Calculated properties

- BCl3 adsorbed on bare monoclinic WO3(001), coverage 0.92 per nm², intact: rev-vdW-DF2//r2SCAN+rVV10 (remark: not checked against measurements) adsorption energy E_ads (negative = exothermic) -0.84 eV
- amorphous In-Ga-Zn oxide (In:Ga:Zn = 10:1:1), In atom (bonded to 6 O; 3.65 Å from the defect) at an O vacancy with one H 3.3 Å away (charge -1; as H on metal; the missing O was bonded to 2 Ga and 1 Zn; the metals nearest to the vacant site are Ga at 1.6 Å, In at 2.0 Å, Ga at 2.2 Å, Zn at 3.3 Å and In at 3.7 Å): HSE06 on r2SCAN geometries (remark: such values missed their lab check, which had only other elements; a learned potential made the glass; it may ionize in a larger cell; metals trap two of the electrons, and in HSE06 such forms are almost never as stable as charge +1; includes a lasting rearrangement of the glass) ¹¹⁵In C_Q 297 MHz
- gaseous NH3, name: ammonia: binary-encounter-Bethe (BEB) theory on Hartree-Fock orbitals with an ωB97M-V threshold (remark: this method missed its lab check) maximum total electron-impact ionization cross section 3.08 Å²
- diffusion of the pair of substitutional As and a vacancy on Si sites along the (211) twin boundary in C11b MoSi2: PBEsol (remark: not checked against measurements) energy change on moving the defect from bulk MoSi₂ to the boundary (negative if energetically favourable) -0.84 eV
- C54-type TiSi₂(001), clean and reconstructed, after I adsorption at 0.6 nm⁻², 1.57 nm² surface cell: r2SCAN+rVV10 back bonds broken per computational cell 0
- antipolar orthorhombic (Pbca) Hf0.5Zr0.5O2 with La on 3.12% of the cation sites and F on 1.56% of the anion sites, stress-free, one quasi-random Zr16Hf15LaO63F cell: PBEsol (remark: not checked against measurements) relative energy with respect to the ferroelectric Pca2_1 phase -13.3 meV per formula unit
- a shorted capacitor of wurtzite Al0.67Sc0.33N (0001) between Ti-ended TiN(111) electrodes, 8 cation planes thick, ordered alloy with zigzag chains of the rarer cation, rock-salt TiN strained to fit the film, single domain, with Y in place of all the outermost cations at its top interface, polarized away from the top interface: r2SCAN+rVV10 (remark: not checked against measurements; the electrode is strained by up to 5.6%) mid-film ε⊥ (vs. bulk clamped to the film's in-plane lattice) 1.2 %
- perovskite-phase CaTiO₃ with 1 tungsten substituted for titanium and 1 calcium vacancy for every 8 formula units, most favorable arrangement found, cell and ions relaxed, space group P1, referred to pseudo-cubic axes a ≤ b ≤ c: PBEsol on r2SCAN+rVV10 geometries (remark: this method missed its lab check) ε∞,aa 6.20, optical dielectric constant along the b axis 6.10, ε∞ (E ∥ c) 6.20
- rhombohedral AlLaO₃, gold interstitial (Auᵢ): r²SCAN closest gold–oxygen distance, charge state +3 1.97 Å, closest gold–oxygen distance, charge state +2 2.06 Å, closest gold–oxygen distance, charge state +1 2.00 Å
- Ga-Zn-O in the amorphous phase (Ga:Zn at. ratio 2:1), O atom (bonded to 3 Ga; 2.63 Å from the defect) at an O vacancy with one H 3.6 Å away (charge -1; as H on metal; the missing O was bonded to 2 Ga and 1 Zn; the metals nearest to the vacant site are Ga at 1.5 Å, Ga at 1.6 Å, Zn at 2.1 Å, Ga at 3.2 Å and Ga at 3.2 Å): r²SCAN (remark: such values missed their lab check; a learned potential made the glass; metals trap two of the electrons; includes a lasting rearrangement of the glass) ¹⁷O NMR quadrupolar coupling parameter C_Q 4.85 MHz, asymmetry parameter of the nuclear quadrupole interaction 0.59
- Ru(0001), with a full layer of H in fcc hollows, C atom (in a molecule with no bond to the surface; bonded to 3 H and C) of intact adsorbed HexSH, coverage 0.99 per nm²: r2SCAN+rVV10 length of the C–H bond 1.09 Å, length of the C–C bond 1.52 Å, z coordinate relative to the highest non-hydrogen atom of the slab without adsorbate 4.0 Å
- cubic Y₂O₃, aluminum–calcium complex (Al(Y)–Ca(Y)), charge 0, spin 1/2, on the Y site with 6 O at a mean 2.28 Å and the Y site with 6 O at a mean 2.28 Å, about C1 symmetry, nucleus: O with 2 Y at 2.22 to 2.28 Å and 1 Ca at 2.37 Å, with the most spin: DD-PBE0 on HSE06 geometries (remark: a lower, rearranged state exists) a_iso(¹⁷O) -42.5 MHz, ¹⁷O dipolar hyperfine coupling T (A∥ = a_iso + 2T) -124 MHz, oxygen-17 quadrupole coupling constant (QCC) -15.2 MHz, Voronoi spin population of the atom 0.842 electrons
- hexagonal TaN (space group P6̄2m), diffusion of interstitial germanium: RPBE on r2SCAN geometries (remark: not checked against measurements; may not be converged with the cell's size) solution energy at the highest saddle point, relative to bulk Ge 10.94 eV
- isolated N adatom on Al(110): r2SCAN+rVV10 d(ad–Al), shortest, most stable site 1.90 Å, vertical adatom height in the most favourable adsorption site, referenced to the clean surface's outermost atom -0.25 Å, net atomic charge from Bader analysis at the most stable site -2.62 e, absolute value of the Hirshfeld-projected spin moment on the adatom, most stable site 0.00 μB
- cubic La2O3 (space group Ia-3), interstitial Au: HSE06 (remark: a lower state may be missing; spin-orbit coupling matters here, and is left out; the carriers may be the host's own; less sure for a partly filled d or f shell; r2SCAN misplaces the host's 4f levels; the host's gap may be too narrow; this method missed its lab check) trap level Et − Ev (+3/+1) 1.20 eV, trap depth Ec − Et (+3/+1) 3.74 eV
- bare tetragonal SrTiO3(001), TiO2-ended, ordered monolayer of the sulfonic acid C4H10O3S (R-SO3H → RSO3* + H*, R = butyl, H* on a surface anion), 3.3 molecules per square nanometre, with 1 in the computational cell: rev-vdW-DF2 (remark: not checked against measurements) grafting energy per molecule from the vapour onto the ungrafted surface (favourable when negative) -2.99 eV, reaction energy per unit area relative to the uncoated surface and gas-phase molecules (negative = favorable) -9.9 eV/nm²
- ZB GaAs, nitrogen–silicon complex (N(As)–Si(As)), charge -1, Cs symmetry, local vibrational mode: the highest of 6: r²SCAN Δω_harm (¹⁴N → ¹⁵N at the defect N) -14.6 cm-1
- β-Si₃N₄(0001) with 6.0 Si-H and 6.0 NH per nm², etch step (*N)2(*NH)SiH + H2O(g) → (*N)(*NH)SiH(OH) + *NH (H2O breaking the Si-N back bond (to *N)), 1.50 nm² surface cell: r2SCAN+rVV10 ΔZPE‡ (relative to the adsorbed state) -0.06 eV, change in zero-point energy from the separated reactants to the transition state 0.02 eV, vibrational zero-point correction to ΔE_ads of the unreacted molecule 0.08 eV, zero-point energy difference, product minus isolated reactants 0.12 eV
- SiO₂(101) (α-cristobalite, 4.9 single silanols/nm²), band of the O-H stretch of OH bonded to Si (one mode per cell) at the reacting site before the step O-SiMe3* + SiH(NMe2)3 → O-SiH(NMe2)2* + SiMe3(NMe2) (earlier: SiMe3(NMe2) binds at O-H and loses NMe2 as HNMe2), cell area 1.6 nm²: PBEsol (remark: not checked against measurements; rough, from few k-points) IR band intensity per simulation cell (sum over both field directions parallel to the surface) 250 km/mol
- amorphous In-Zn oxide (In:Zn = 1:5), Zn atom (bonded to 3 O; to 4 O without the defect; 3.88 Å from the defect) at an O vacancy holding one H (charge -1; as H on metal; the missing O was bonded to 4 Zn; nearest metals Zn at 1.9 Å, Zn at 1.9 Å, Zn at 2.0 Å, Zn at 2.5 Å and In at 3.0 Å): HSE06 on r2SCAN geometries (remark: such values missed their lab check; a learned potential made the glass; it may ionize in a larger cell; metals trap two of the electrons, and in HSE06 such forms are almost never as stable as charge +1) ⁶⁷Zn quadrupolar coupling constant C_Q -48.7 MHz
- hydroxylated rutile-phase SnO₂(110) with 4.7 and 4.7 nm⁻² of terminal and bridging OH respectively, after substituting Br for 9.3 nm⁻² of OH, 1.29 nm² surface cell: r2SCAN+rVV10 (remark: sensitive to the slab's thickness) back bonds broken per computational cell 0
- *(CH₃)₂NNH₂ → *CH₃N(CH₂)NH₂ + *H on CO*-precovered Ir(111), 7.8 CO* nm⁻², surface cell area 1.03 nm²: optB88-vdW//rev-vdW-DF2 (remark: the same calculation in rev-vdW-DF2 missed its lab check on clean surfaces' barriers; the layer rearranges into a higher form than its reference, and a lower one may exist; any barrier to entering the layer is left out) Ea,app (from the gas-phase reactant) 0.09 eV
- the gas-phase oxidative addition Co(CH2CHCH2)(CO)2 + NH3 → CoH(CH2CHCH2)(NH2)(CO)2: PW6B95-D3(BJ)//ωB97X-D3(BJ) (remark: the same calculation in ωB97M-V missed its lab check on transition metals' reaction enthalpies; a species has a lower, rearranged form; the path may end in a higher isomer of the product) ΔH_rxn at 298 K 108.8 kJ mol⁻¹
- the reaction Al(C2H5)3* → Al(C2H5)2* + C2H5* on Al-terminated Al3Ta(110) precovered with 7.2 CH3 per nm², 1.4 nm² cell: RPBE//rev-vdW-DF2 (remark: the layer has a lower arrangement that the search missed; only an estimate, as no saddle converged; it binds differently on the clean surface; the clean surface's value is doubtful) transition-state energy relative to that on the clean surface, both referenced to the gas phase 3.52 eV